Simulation summary

- initially bare C-type (bixbyite) In2O3(111) after 2-for-1 substitution of Cl for O at 6.8 O sites per square nanometer, reaction O(surface) + 2 HCl(g) → 2 Cl(surface) + H2O(g), 1.78 nm² cell: RPA@PBEsol//r2SCAN+rVV10 (remark: not checked against measurements; a rebuilt layer, which a real surface needn't reach) mean reaction energy (from zero up to this coverage) -1.40 eV
- fluorinated rutile SnO2(110) surface with 4.7 terminal and 4.7 bridging F atoms per nm², in which 4.7 O atoms per nm² are then each replaced by 2 F, reaction O(surface) + 2 HF(g) → 2 F(surface) + H2O(g), 1.29 nm² cell: r2SCAN+rVV10 (remark: not checked against measurements; a rebuilt layer, which a real surface needn't reach; sensitive to the slab's thickness) mean reaction energy (from zero up to this coverage) -0.33 eV, mean reaction energy (from 3.1 per nm² up to this coverage) -0.20 eV